First-principles data

Formula	Space group	System	Method	Volume [Å³/atom]
Fe2CoNi	P4/mmm	at 5 GPa	DFT-PBEsol	10.7